Simulation summary

compound; space group; theory; result
monoclinic HfW2TiSi4; #6; r2SCAN; volume 15.0 Å³ per atom
trigonal Al3SbPAs; #156; PET-OMAD-S+D3(BJ) (machine-learned potential); formation energy -0.25 eV per atom